Computed values

α-AlF3(01-12) at its fivefold site, reaction AlI2* + F* → Al vacancy + AlFI2(g) at a top Al atom (originally bonded to 5 F), 1.92 nm² cell by r2SCAN+rVV10 (remark: not checked against measurements; a state may be metastable) → energy change on desorption of the etch product 4.03 eV
amorphous ZrF4, reaction Zr(acac)2* + 2 F* → Zr vacancy + ZrF2(acac)2(g) at a top Zr atom (originally bonded to 6 F), 1.39 nm² cell by HSE06-D3(BJ)//r2SCAN+rVV10 (remark: not checked against measurements; a state may be metastable; crowded by its periodic images; one site of one small amorphous model) → energy change on desorption of the etch product 3.52 eV
fluorinated (10-10) facet of wurtzite-phase ZnO carrying 11.9 F per square nanometre, reaction Zn(HCOO)2* → Zn vacancy + Zn(HCOO)2(g) at a top Zn atom (originally bonded to 4 F and 1 O), 1.34 nm² cell by HSE06-D3(BJ)//r2SCAN+rVV10 (remark: not checked against measurements; the surface is metastable, as it has a lower form) → energy change on desorption of the etch product 2.90 eV
fluorinated (010)-oriented beta-phase Ga<sub>2</sub>O<sub>3</sub>, fluorine areal density 11.6×10¹⁴ cm⁻², reaction Ga(CH3CN)2* + 3 F* → Ga vacancy + GaF3(CH3CN)2(g) at a top Ga atom (originally bonded to 3 F and 2 O), 1.37 nm² cell by RPBE//r2SCAN+rVV10 (remark: not checked against measurements; a state may be metastable; the surface is metastable, as it has a lower form) → energy change on desorption of the etch product 1.22 eV
fluorine-terminated m-ZrO<sub>2</sub>(-111) with a F surface density of 18.0 nm⁻², reaction Zr(hfac)3* + F* → Zr vacancy + ZrF(hfac)3(g) at a top Zr atom (originally bonded to already come out onto the surface, 6.4 Å from its site, and has 6 F), in a rebuilt form of the surface, 1.33 nm² cell by RPBE//r2SCAN+rVV10 (remark: not checked against measurements; crowded by its periodic images; the surface has many rebuilt forms, and lower ones may exist; the surface is metastable, as it has a lower form) → energy change on desorption of the etch product -0.78 eV
GaF<sub>3</sub> (01-12) with one GaF<sub>3</sub> unit added, reaction Ga(hfac)* + 2 F* → GaF2(hfac)(g) at the added Ga atom (originally bonded to 6 F), 2.01 nm² cell by HSE06-D3(BJ)//r2SCAN+rVV10 (remark: not checked against measurements) → energy change on desorption of the etch product 2.16 eV
fluorinated α-Al2O3(0001), with 15.3 F per nm², reaction Al(C2H5)3* → Al vacancy + Al(C2H5)3(g) at a top Al atom (originally bonded to 3 O and 3 F), 1.37 nm² cell by r2SCAN+rVV10 (remark: not checked against measurements) → energy change on desorption of the etch product 0.96 eV
(0001)-oriented LaF<sub>3</sub> surface, reaction La(CO)* + 3 F* → La vacancy + LaF3(CO)(g) at a top La atom (originally bonded to 9 F), 1.33 nm² cell by RPBE//r2SCAN+rVV10 (remark: not checked against measurements) → energy change on desorption of the etch product 2.83 eV
(100)-oriented LiF surface, reaction LiCl* → Li vacancy + LiCl(g) at a top Li atom (originally bonded to 5 F), 1.18 nm² cell by r2SCAN+rVV10 (remark: not checked against measurements) → energy change on desorption of the etch product 3.49 eV
chlorinated monoclinic HfO2(-111), with 9.2 Cl per nm², reaction Hf(hfac)4* → Hf vacancy + Hf(hfac)4(g) at a top Hf atom (originally bonded to 4 O and 3 Cl), 1.31 nm² cell by rev-vdW-DF2//r2SCAN+rVV10 (remark: not checked against measurements; crowded by its periodic images; includes the strain of a crowded layer; may include a rearrangement of the surface) → energy change on desorption of the etch product 1.19 eV
amorphous-phase HfF<sub>4</sub>, reaction Hf(CH3)3* + F* → Hf vacancy + HfF(CH3)3(g) at a top Hf atom (originally bonded to 6 F), 1.39 nm² cell by r2SCAN+rVV10 (remark: not checked against measurements; one site of one small amorphous model) → energy change on desorption of the etch product 2.50 eV
β-ZrF<sub>4</sub> (100) surface, reaction Zr(acac)2* + 2 F* → Zr vacancy + ZrF2(acac)2(g) at a top Zr atom (originally bonded to 6 F), 1.54 nm² cell by RPBE//r2SCAN+rVV10 (remark: not checked against measurements; crowded by its periodic images) → energy change on desorption of the etch product -0.30 eV
amorphous HfOF2, reaction HfCl3* + F* → Hf vacancy + HfFCl3(g) at a top Hf atom (originally bonded to 6 F), 1.39 nm² cell by ωB97M-V//r2SCAN+rVV10 (remark: not checked against measurements; one site of one small amorphous model) → energy change on desorption of the etch product 2.96 eV
clean Cu<sub>2</sub>O(111) slab, reaction Cu(acnac)* + H* (on O) → Cu vacancy holding 1 H + Cu(acnac)(g) (acnac = 4-iminopent-2-en-2-olate) at a top Cu atom (originally bonded to 1 O), 1.24 nm² cell by RPBE//r2SCAN+rVV10 (remark: not checked against measurements; its electronic state is in doubt) → energy change on desorption of the etch product 1.07 eV
NiCl2(10-14), reaction Ni(SCH3)* + Cl* → Ni vacancy + NiCl(SCH3)(g) at a top Ni atom (originally bonded to 5 Cl), 1.44 nm² cell by rev-vdW-DF2//r2SCAN+rVV10 (remark: not checked against measurements) → energy change on desorption of the etch product 3.10 eV
(10-14)-oriented CoCl<sub>2</sub> surface, reaction Co(DME)* + 2 Cl* → Co vacancy + CoCl2(DME)(g) (DME = 1,2-dimethoxyethane) at a top Co atom (originally bonded to 5 Cl), 1.49 nm² cell by RPBE//r2SCAN+rVV10 (remark: not checked against measurements) → energy change on desorption of the etch product -0.05 eV
amorphous-phase AlOF, reaction Al(hfac)* + 2 F* → Al vacancy + AlF2(hfac)(g) at a top Al atom (originally bonded to 4 F and 2 O), in a rebuilt form of the surface, 1.39 nm² cell by RPBE//r2SCAN+rVV10 (remark: not checked against measurements; a state may be metastable; one site of one small amorphous model) → energy change on desorption of the etch product 1.60 eV
(100) face of ZnCl<sub>2</sub> in the δ phase, reaction Zn(CH3)2* → Zn vacancy + Zn(CH3)2(g) at a top Zn atom (originally bonded to 4 Cl), 1.82 nm² cell by RPBE//r2SCAN+rVV10 (remark: not checked against measurements; a state may be metastable) → energy change on desorption of the etch product -0.24 eV
YF3(010), reaction Y(CH3)3* → Y vacancy + Y(CH3)3(g) at a top Y atom (originally bonded to 8 F), 1.66 nm² cell by RPBE//r2SCAN+rVV10 (remark: not checked against measurements) → energy change on desorption of the etch product 1.36 eV
MgF2(110), reaction Mg(NMe2)2* → Mg vacancy + Mg(NMe2)2(g) at a top Mg atom (originally bonded to 5 F), 1.58 nm² cell by ωB97M-V//r2SCAN+rVV10 (remark: not checked against measurements; a state may be metastable) → energy change on desorption of the etch product 3.66 eV
(110)-oriented ZnF<sub>2</sub> surface, reaction ZnI* + F* → Zn vacancy + ZnFI(g) at a top Zn atom (originally bonded to 5 F), 1.65 nm² cell by r2SCAN+rVV10 (remark: not checked against measurements) → energy change on desorption of the etch product 3.56 eV